First-principles data

With r²SCAN+rVV10 with HSE06 band edges, we obtain for Mo in an interstitial position in cristobalite-like GeSe2 (I-42d) (with the pure elements as reservoirs) (remark: a lower state may be missing; not checked against measurements) a defect formation energy E^f for a mid-gap Fermi level of 1.88 eV and a most stable charge state with the Fermi level at midgap of 1 e.
With rev-vdW-DF2 with HSE06 band edges, we obtain for Ge on In's site in InAlP2 (P-4m2) (with the pure elements as reservoirs) (remark: not checked against measurements) a defect formation energy E^f for a mid-gap Fermi level of 0.64 eV and a most stable charge state with the Fermi level at midgap of 1 e.